We ran rev-vdW-DF2//r2SCAN+rVV10 on the reaction S(surface) + HCl(g) + 1/2 H2(g) → Cl(surface) + H2S(g) on MoS2 monolayer with Cl on 2.9 S sites per nm² (periodic surface cell, 1.40 nm² in area) (remark: not checked against measurements) and found that its mean energy change of the reaction on going from zero to this coverage is 1.73 eV and its coverage-averaged reaction energy, 1.4 nm⁻² → this coverage is 1.65 eV.

When F on O's site in α-Al2O3 (R-3c) (charge 0, spin 1/2, about C2 symmetry) is calculated with PBEsol on HSE06 geometries (remark: this charge is never the stable one), the summed spin population Σρ(Al) is 0.48 electrons, the summed spin population Σρ(F) is 0.14 electrons and the summed spin population Σρ(O) is 0.38 electrons.